[DD-RSH-CAM with spin-orbit coupling] Cs2BaMgH6 (cesium barium magnesium hydride) (Fm-3m): calculated band gap = 4.5 eV
[HSE06] TiTaO4 (titanium tantalum oxide) (I4_1md): calculated band gap = 1.9 eV
[r2SCAN+rVV10] C2 O4 Tl2 (Pbam): calculated band gap = 2.4 eV
[r2SCAN] Li4BaAl6O12 (I-43m): calculated band gap = 3.8 eV
[HSE06] Pb17BiTi6O36 (lead bismuth titanium oxide) (P1): calculated band gap = 1.7 eV
[HSE06] Al2 Mg1 N4 Si1 (Pc): calculated band gap = 5.5 eV
[r2SCAN] Hf3TlB5 (hafnium thallium boride) (P-6m2): calculated band gap = 0.0 eV
[HSE06] LaF3 (lanthanum fluoride) (Pnma): calculated band gap = 9.7 eV; vs lab value: LaF3 (P-3c1): band gap 10.0 eV (approximate)
[HSE06] CaZrO3 (calcium zirconium oxide) (R3c): calculated band gap = 6.1 eV
[r2SCAN] SrTiF6 (strontium titanium fluoride) (Fm-3m): calculated band gap = 5.5 eV
[HSE06] LiMg14GaS16 (lithium magnesium gallium sulfide) (I4/mmm): calculated band gap = 2.7 eV
[HSE06] Na2Mo3Te4 (sodium molybdenum telluride) (P-1): calculated band gap = 1.3 eV
[HSE06] MgS (magnesium sulfide) (Cm): calculated band gap = 1.5 eV
[HSE06] Ba2InAlO5 (barium indium aluminum oxide) (I4/mmm): calculated band gap = 4.2 eV
[G0W0 from HSE06 with spin-orbit coupling] cubic CdS (F-43m), start: HSE06: calculated band gap = 2.6 eV; vs lab value: band gap 2.42 eV (sphalerite, 298 K)
[HSE06 with spin-orbit coupling] B1 P1 (P6_3mc): calculated band gap = 2.0 eV; vs lab value: B1 P1 (adamantine, F-43m): band gap 2.0 eV (300 K)